First-principles data

* amorphous Si<sub>3</sub>N<sub>4</sub> surface with 4.3 NH<sub>2</sub> nm⁻² and 4.3 NH nm⁻², reaction [C2H3O2]* + Ti(NMe2)4 → NMe2* + [C2H3O2]Ti(NMe2)3 (Ti(NMe2)4 = tetrakis(dimethylamido)titanium) at a full inhibitor layer of acetic acid (bound by AcOH + NH2* → C2H3O2* + NH3; 4.3 per nm²), less one molecule per cell,, A = 1.16 nm², P = 10 Pa: transition-state theory on r²SCAN+rVV10 (remark: not checked against measurements; its edge-sharing tetrahedra may be unusually reactive; one patch of a glass that a learned potential made; the slab has a lower form; with estimated vibrations) log₁₀ of the Arrhenius prefactor for the surface reaction starting from the adsorbed state, in s⁻¹, at 250 °C 10.9, lg(k/s⁻¹) for the reaction starting from the adsorbed state, 250 °C -15.9
* bare Ru(0001), reaction [C2H5O]* + HfCl4 → Cl* + [C2H5O]HfCl3 at a full inhibitor layer of ethanol (bound by EtOH → C2H5O* + ½ H2; 5.7 per nm²), 1.57 nm² cell, gas at 10 Pa: transition-state theory on r²SCAN+rVV10 (remark: not checked against measurements; a lower path may exist; from a constrained structure, not a true saddle; the top may be a constrained point on the way into the layer; with estimated vibrations) log₁₀ of the Arrhenius prefactor for the surface reaction starting from the adsorbed state, in s⁻¹, at 250 °C 12.1, lg(k/s⁻¹) for the reaction starting from the adsorbed state, 250 °C 11.1
* bare TiN(100), reaction RuO4 → RuO3* + O* at a full inhibitor layer of butanethiol (bound by BuSH → C4H9S* + ½ H2; 5.6 per nm²), 1.78 nm² cell, gas at 10 Pa: transition-state theory on r²SCAN+rVV10 (remark: not checked against measurements; a surface atom is drawn up, over an unknown barrier; from a constrained structure, not a true saddle; other bonds change too; the inhibitors move aside, over an unknown barrier; the reference layer relaxed to a lower form; the top may be a constrained point on the way into the layer; with estimated vibrations) log₁₀ of the Arrhenius prefactor for the surface reaction starting from the adsorbed state, in s⁻¹, at 250 °C 12.1, lg(k/s⁻¹) for the reaction starting from the adsorbed state, 250 °C -1.1
* bare Mo(110), reaction Ru(tmm)(CO)3 → C7H5O3Ru* + H* (by C-H scission; Ru(tmm)(CO)3 = tricarbonyl(trimethylenemethane)ruthenium) at a full inhibitor layer of butanethiol (bound by BuSH → C4H9S* + ½ H2; 5.9 per nm²), 1.54 nm² cell, gas at 10 Pa: transition-state theory on r²SCAN+rVV10 (remark: not checked against measurements; from a constrained structure, not a true saddle; the inhibitors move aside, over an unknown barrier; with estimated vibrations) log₁₀ of the Arrhenius prefactor for the surface reaction starting from the adsorbed state, in s⁻¹, at 250 °C 10.6, lg(k/s⁻¹) for the reaction starting from the adsorbed state, 250 °C -22.8
* a-HfO<sub>2</sub> with a surface OH coverage of 6.7 per nm², reaction O-H* + HfCp(NMe2)3 → O-Hf(C5H5)(NMe2)2* + HNMe2 (HfCp(NMe2)3 = (cyclopentadienyl)tris(dimethylamido)hafnium) at a full inhibitor layer of pivalic acid (bound by tBuCOOH + OH* → C5H9O2* + H2O; 3.3 per nm²), less one molecule per cell,, A = 1.19 nm², P = 10 Pa: transition-state theory on r²SCAN+rVV10 (remark: not checked against measurements; one patch of a glass that a learned potential made; with estimated vibrations) log₁₀ of the Arrhenius prefactor for the surface reaction starting from the adsorbed state, in s⁻¹, at 250 °C 8.1, lg(k/s⁻¹) for the reaction starting from the adsorbed state, 250 °C -12.7
* amorphous SiO2 with 4.1 OH per nm², reaction [C11H19O2]* + Mo(CO)6 → [C11H19O2]Mo(CO)5* + CO at a full inhibitor layer of 2,2,6,6-tetramethyl-3,5-heptanedione (enol) (bound by Hthd + OH* → C11H19O2* + H2O; 1.4 per nm²), less one molecule per cell,, 1.45 nm² cell, gas at 10 Pa: transition-state theory on r²SCAN+rVV10 (remark: not checked against measurements; from a constrained structure, not a true saddle; one patch of a glass that a learned potential made; the slab has a lower form; with estimated vibrations) log₁₀ of the Arrhenius prefactor for the surface reaction starting from the adsorbed state, in s⁻¹, at 250 °C 12.1, lg(k/s⁻¹) for the reaction starting from the adsorbed state, 250 °C -13.6
* a-Al<sub>2</sub>O<sub>3</sub> with a surface OH coverage of 7.2 per nm², reaction O-H* + WCl5 → O-WCl4* + HCl at a full inhibitor layer of aniline (bound by aniline + OH* → C6H6N* + H2O; 4.5 per nm²), less one molecule per cell,, A = 1.11 nm², P = 10 Pa: transition-state theory on r²SCAN+rVV10 (remark: not checked against measurements; a surface atom is drawn up, over an unknown barrier; an unconfirmed saddle; one patch of a glass that a learned potential made; the slab has a lower form; with estimated vibrations) log₁₀ of the Arrhenius prefactor for the surface reaction starting from the adsorbed state, in s⁻¹, at 400 °C 12.4, lg(k/s⁻¹) for the reaction starting from the adsorbed state, 400 °C -1.7
* bare Cu(111), reaction [C6H4N3]* + Hf(NMe2)4 → NMe2* + [C6H4N3]Hf(NMe2)3* (Hf(NMe2)4 = tetrakis(dimethylamido)hafnium) at a full inhibitor layer of benzotriazole (bound by benzotriazole → C6H4N3* + ½ H2; 4.7 per nm²), less one molecule per cell,, 1.48 nm² cell, gas at 10 Pa: transition-state theory on r²SCAN+rVV10 (remark: not checked against measurements; an unconfirmed saddle; with estimated vibrations) log₁₀ of the Arrhenius prefactor for the surface reaction starting from the adsorbed state, in s⁻¹, at 250 °C 9.9, lg(k/s⁻¹) for the reaction starting from the adsorbed state, 250 °C -11.8